Simulation summary

1. amorphous Si36N22C28H54 (SiCN:H, [H] = 39 at.%), reaction Si-CH3 + NH3 → Si-NH2 + CH4 of one molecule with one Si-CH3 bond, attack at the Si of one SiN2C2 unit, 1.87 Å bond taken as typical, leaving C attached to 3 H and 1 Si at 107°, 111° and 115° to this bond: r2SCAN+rVV10 (remark: the glass is a bond-switching model) theoretical gap of the cell at Γ (before the molecule comes) 3.78 eV, theoretical gap of the cell at Γ (with the molecule beside it, before it reacts) 3.78 eV, theoretical gap of the cell at Γ (at the transition state) 2.88 eV, theoretical gap of the cell at Γ (in the product) 3.76 eV
2. carbon-doped oxide (SiCOH) with one CH3 for every three Si (amorphous Si30C10O55H30 model), reaction Si-CH3 + HCl → Si-Cl + CH4 of one molecule with one Si-CH3 bond, one site picked for a low-lying product, d(Si–C) = 1.84 Å, attacked Si bound to 3 O + 1 C, leaving C to 3 H + 1 Si, ∠Si–C–X = 111°, 111°, 111°: r2SCAN+rVV10 (remark: the glass is a bond-switching model) theoretical gap of the cell at Γ (before the molecule comes) 6.27 eV, theoretical gap of the cell at Γ (with the molecule beside it, before it reacts) 6.25 eV, theoretical gap of the cell at Γ (at the transition state) 4.66 eV, theoretical gap of the cell at Γ (in the product) 6.27 eV
3. amorphous SiC:H with a hydrogen content of 42 at.% (simulation cell Si40C44H60), reaction Si-CH3 + HF → Si-F + CH4 of one molecule with one Si-CH3 bond, one typical scissile bond (1.88 Å), attack at Si bearing 1 H and 3 C, leaving-group C attached to 3 H and 1 Si at 109°, 111° and 115° to the scissile bond: PBE0-D3(BJ) on r2SCAN+rVV10 geometries (remark: the glass is a bond-switching model) theoretical gap of the cell at Γ (before the molecule comes) 4.47 eV, theoretical gap of the cell at Γ (with the molecule beside it, before it reacts) 4.49 eV, theoretical gap of the cell at Γ (at the transition state) 4.13 eV, theoretical gap of the cell at Γ (in the product) 4.44 eV
4. Si44N62H26 model of a-SiN:H with 20% hydrogen content, reaction Si-H + H2S → Si-SH + H2 of one molecule with one Si-H bond, single site chosen for low TS energy, bond length: 1.48 Å, attacked Si coordination: 1 H + 3 N, leaving H coordination: 1 Si: PBE0-D3(BJ) on r2SCAN+rVV10 geometries (remark: the glass is a bond-switching model) theoretical gap of the cell at Γ (before the molecule comes) 5.73 eV, theoretical gap of the cell at Γ (with the molecule beside it, before it reacts) 5.92 eV, theoretical gap of the cell at Γ (at the transition state) 5.35 eV, theoretical gap of the cell at Γ (in the product) 5.80 eV
5. amorphous-phase Si3N4, reaction Si-N + HCl → Si-Cl + H-N of one molecule with one Si-N bond, one bond chosen for a low-lying TS, d(Si–N) = 1.65 Å, ∠Si–N–Si = 118° and 132° from this bond, 4 N on the attacked Si, 3 Si on the leaving N: PBE0-D3(BJ) on r2SCAN+rVV10 geometries (remark: a learned potential made the glass) theoretical gap of the cell at Γ (before the molecule comes) 4.89 eV
6. a-SiO2 with OH:Si = 1:6 (Si36O75H6 cell), reaction Si-OH + HF → Si-F + H2O of one molecule with one Si-OH bond, single typical site, bond length 1.61 Å, target Si coordination: 4 O, leaving O coordination: 1 H and 1 Si, angle to the bond at O: 124°: r2SCAN+rVV10 (remark: the glass is a bond-switching model; the highest of 2 saddles) theoretical gap of the cell at Γ (at the transition state) 6.12 eV
7. amorphous-phase Ta2O5, reaction Ta-O + NH3 → Ta-NH2 + H-O of one molecule with one Ta-O bond, attack at the Ta of one TaO6 unit, 2.02 Å bond taken as typical, leaving O shared by 2 Ta with a bridging angle of 167°: r2SCAN+rVV10 (remark: a learned potential made the glass; the attacked bond doesn't fully break; a higher saddle may lie on the way) theoretical gap of the cell at Γ (at the transition state) 3.31 eV
8. amorphous-phase AlN, reaction Al-N + HBr → Al-Br + H-N of one molecule with one Al-N bond, at one 1.84 Å bond selected for low transition-state and product energies, attacked Al coordinated by 4 N, leaving N by 3 Al, Al–N–Al angles of 104° and 120° to the breaking bond: PBE0-D3(BJ) on r2SCAN+rVV10 geometries (remark: a learned potential made the glass) theoretical gap of the cell at Γ (before the molecule comes) 4.21 eV